* BaLa2NbN4 (Cmcm, orthorhombic): DFT-r2SCAN atomic volume 18.8 Å³/atom
* Ca2Fe2P2N (C2/m, monoclinic): DFT-r2SCAN magnetic moment 0.00 μB/atom
* Ti6CoZn5 (Immm, orthorhombic): DFT-r2SCAN enthalpy of formation -0.25 eV atom⁻¹
* BaAgNbS4 (P21/m, monoclinic): r²SCAN+rVV10 enthalpy of formation -1.25 eV atom⁻¹
* Sc6CuGa5 (Cmmm, orthorhombic): DFT-r2SCAN imaginary part of the interband dielectric function at 0.5 eV 17, imaginary part of the interband dielectric function at 0.75 eV 13, imaginary part of the interband dielectric function at 1 eV 18, imaginary part of the interband dielectric function at 1.25 eV 30, imaginary part of the interband dielectric function at 1.5 eV 34, imaginary part of the interband dielectric function at 2 eV 25
* Li6VO5Cl (F-43m, cubic): r²SCAN + SOC valence-band spin splitting 9 meV, spin splitting of the conduction band 0.00 meV
* ScRu2Bi (Fm-3m): DFT-r2SCAN enthalpy of formation -0.32 eV atom⁻¹
* NaMgAs (P4/nmm, tetragonal): r²SCAN shifted to the HSE06 gap static refractive index n(0) 2.67, ε_inf 7.15, n(589 nm) 3.06, long-wavelength refractive-index anisotropy 0.067, birefringence Δn at 589 nm 0.066, E_onset (direct absorption, α = 1/μm) 1.82 eV